Computed values

Calculations on monoclinic BaLa3Sc4O11(OH) in Pm with HSE06 yield a calculated electronic band gap of 5.8 eV.
With HSE06, we obtain for trigonal Ga2Al4O9 in P-3c1 a calculated minimum direct band gap of 6.65 eV.
With r²SCAN, we obtain for Mn5Fe3 in Cmmm a minimum swap energy ΔE_swap over pairs of unlike atoms of 0.14 eV.
Calculations on double perovskite Ca2FeIrO6 with HSE06 yield a calculated electronic band gap of 1.3 eV.
With r²SCAN+rVV10, against HSE06's band edges, we obtain for the chlorine interstitial in monoclinic HgCd2Te3 in Cc a donor ionization energy ΔE_D from the conduction band edge of 0.39 eV, an acceptor ionization energy of 0.62 eV and a depth ΔE of the deepest defect level from the closer of E_c and E_v of 0.39 eV.
Calculations on hexagonal Sr5InAl5 in P-6m2 with r²SCAN yield a modulus of rigidity of 22 GPa and a Young's modulus E of 55 GPa.
Calculations on orthorhombic SrB4O7 in Pmn21 with r²SCAN yield a total magnetic moment per atom of 0.0 μB/atom.
With r²SCAN, we obtain for PdF2-type MgF2 a formation energy from the elements of -3.8 eV per atom. As measured, MgF2 (P42/mnm) has a formation enthalpy of -1123.4 kJ/mol (298 K).